Compound; Symmetry; Case; Functional; Remark; ¹⁷⁷Hf Fermi contact hyperfine interaction [MHz]; b(¹⁷⁷Hf) in A∥ = a + 2b [MHz]
o-HfO₂; Pca2₁; Hf vacancy, charge -1, spin 1/2, about C1 symmetry, nucleus: Hf with 7 O at 2.08 to 2.29 Å, 2.97 Å from the atom with the most spin; PBEsol on HSE06 geometries; "the state is in doubt; the electron may be partly the host's own; the isotropic part lacks core polarization"; 27.2; 4.43